Simulation summary

1. InMgSn2 (Fm-3m, No. 225): DFT-PBE lowest optical phonon frequency at Γ (imaginary shown as negative) 61.84 cm-1